Q: What does PBE0 give for trigonal Mg2CdZn3O6 (space group P3m1)?
A: The calculated maximum gap around the Fermi energy is 2.612 eV and the calculated HOMO-LUMO energy gap ΔEHL is 2.612 eV.

Task: estimate the GGA-PBE result for Ga2Al2P3As (space group Pmm2).
Answer: G_VRH 46.70 GPa and isotropic Young's modulus in the Voigt–Reuss–Hill (VRH) scheme 116.2 GPa